| compound | symmetry | theory | remark | CBM effective mass [m_e] |
|---|---|---|---|---|
| Sr3SiSe | No. 74 | DFT-PBEsol | doubtful: the gap is so narrow that the bands may be inverted | 0.17 |